Formula, Space group, System, Theory, Remark, Result
L10 CuNi, -, dilute Ta dopant, DFT-r2SCAN, it replaces Cu; with a chemical potential of 0.0 eV for the replaced atom, solution enthalpy referenced to the pure solute element -1.52 eV
RbHSO4, Pc, "F at the O position (FO), under growth conditions most conducive to the defect, on the 2a site at (0.84, 0.49, 0.94)", r²SCAN with HSE06 band edges, -, charge-state +1 formation energy (EF at the VB maximum) -1.80 eV; charge-state 0 formation energy (EF at the VB maximum) 1.30 eV; charge-state -1 formation energy (EF at the VB maximum) 5.24 eV